- tetragonal Al3InAg4La2 [P-4m2, No. 115]: r2SCAN meta-GGA bulk modulus K 80 GPa
- La3Zn11 [Immm]: r2SCAN meta-GGA bulk modulus K 71 GPa
- Ba3Au4Sb4 [C2/m]: r²SCAN+rVV10 bulk modulus K 57 GPa
- La3Pt2Ge3 [Cmcm]: r2SCAN meta-GGA bulk modulus K 84 GPa
- IrAu2Sn4 [C2/m]: r2SCAN meta-GGA bulk modulus K 94 GPa
- PuBr3-type neodymium tribromide: r²SCAN+rVV10 bulk modulus K 26 GPa
- Sn4Sb3Se [Cmmm]: r²SCAN+rVV10 bulk modulus K 60 GPa
- orthorhombic AgCuPd [Cmcm, No. 63]: r2SCAN meta-GGA bulk modulus K 142 GPa
- trigonal CuPtSr6 [P-31c, No. 163]: r2SCAN meta-GGA bulk modulus K 18 GPa
- cubic AlNiCoNb [F-43m, No. 216]: r2SCAN meta-GGA bulk modulus K 189 GPa
- PdCuAl [Cmcm]: r2SCAN meta-GGA bulk modulus K 165 GPa
- Sc5InGa2 [I4/mcm]: r2SCAN meta-GGA bulk modulus K 73 GPa